Simulation summary

the reaction cyclo[CH(SiH2)CHCHCHCH]* → cyclo[CH(SiH)CHCHCHCH]* + H* on Si-terminated NiSi2(111) by harmonic transition-state theory on optB88-vdW//rev-vdW-DF2 (remark: the same calculation in rev-vdW-DF2 missed its lab check on barriers; the saddle has no imaginary mode on a rigid slab; the barrier may be too low, as DFT didn't follow the whole path) -> lg(k_fwd/s⁻¹) at 200 °C 2.3, lg(k_fwd/s⁻¹) at 300 °C 4.1, lg(k_fwd/s⁻¹) at 400 °C 5.4, lg(k_rev/s⁻¹) at 300 °C, site-normalised, unit coverages 4.8
the reaction C2H6* → 2 CH3* on Si-terminated MnP-type RhSi(011) (axes b < a < c) by harmonic transition-state theory on RPBE//rev-vdW-DF2 (remark: the reactant is unbound in this method, so this means little) -> lg(k_fwd/s⁻¹) at 200 °C -9.5, lg(k_fwd/s⁻¹) at 300 °C -5.5, lg(k_fwd/s⁻¹) at 400 °C -2.8
decomposition of *CNH to *NH and *C on C-modified Rh(111) (C adatom coverage 4.0 nm⁻²), periodic surface cell of 1.01 square nanometres by harmonic transition-state theory on r2SCAN+rVV10//rev-vdW-DF2 (remark: the same calculation in rev-vdW-DF2 missed its lab check on clean surfaces' barriers; the barrier may be too high, as the path starts above the reactants' lowest state; the layer rearranges into a higher form than its reference, and a lower one may exist; the slab's lower magnetic state isn't used) -> lg(k_fwd/s⁻¹) at 200 °C -8.0, lg(k_fwd/s⁻¹) at 300 °C -4.5, lg(k_fwd/s⁻¹) at 400 °C -2.1
the reaction Co(CH2CHCH2)(CO)2* → Co(CH2CHCH2)(CO)* + CO* on Al/Co-terminated CoAl(110) by harmonic transition-state theory on optB88-vdW//rev-vdW-DF2 (remark: the same calculation in rev-vdW-DF2 missed its lab check on barriers; an earlier saddle may be higher) -> lg(k_fwd/s⁻¹) at 200 °C 10.1, lg(k_fwd/s⁻¹) at 300 °C 10.7, lg(k_fwd/s⁻¹) at 400 °C 11.1, lg(k_rev/s⁻¹) at 300 °C, site-normalised, unit coverages 9.7
the reaction NH3* + Cl* → NH2* + HCl* on Si-terminated hexagonal MoSi2(10-11) by harmonic transition-state theory on optB88-vdW//rev-vdW-DF2 (remark: the same calculation in rev-vdW-DF2 missed its lab check on barriers; the barrier may be too low, as DFT didn't follow the whole path) -> lg(k_f/s⁻¹) at 200 °C, site-normalised, unit coverages -0.1, lg(k_f/s⁻¹) at 300 °C, site-normalised, unit coverages 2.2, lg(k_f/s⁻¹) at 400 °C, site-normalised, unit coverages 3.9, lg(k_rev/s⁻¹) at 300 °C, site-normalised, unit coverages 6.3
SiF₂(a) → SiF(a) + F(a) on the Mo(110) surface with a preadsorbed oxygen density of 10.7 atoms/nm², periodic surface cell of 1.12 square nanometres by harmonic transition-state theory on r2SCAN+rVV10//rev-vdW-DF2 (remark: the same calculation in rev-vdW-DF2 missed its lab check on clean surfaces' barriers; the layer rearranges into a higher form than its reference, and a lower one may exist; the layer has a lower arrangement that the search missed) -> lg(k_fwd/s⁻¹) at 200 °C 4.0, lg(k_fwd/s⁻¹) at 300 °C 5.5, lg(k_fwd/s⁻¹) at 400 °C 6.5
the reaction Al(CH3)BrCl* → Al(CH3)Br* + Cl* on Al-terminated Al3Ta(110) by harmonic transition-state theory on RPBE//rev-vdW-DF2 (remark: no saddle was found on the path) -> lg(k_fwd/s⁻¹) at 200 °C 9.6, lg(k_fwd/s⁻¹) at 300 °C 10.4, lg(k_fwd/s⁻¹) at 400 °C 10.9, reactive sticking coefficient at 300 °C (log10) 0.0
the reaction Al(N(CH3)2)3F* → Al(N(CH3)2)2F* + N(CH3)2* on Al-terminated Al3Ti(110) by harmonic transition-state theory on r2SCAN+rVV10//rev-vdW-DF2 (remark: the same calculation in rev-vdW-DF2 missed its lab check on barriers) -> lg(k_fwd/s⁻¹) at 200 °C 8.8, lg(k_fwd/s⁻¹) at 300 °C 9.6, lg(k_fwd/s⁻¹) at 400 °C 10.2, lg(k_rev/s⁻¹) at 300 °C, site-normalised, unit coverages 0.0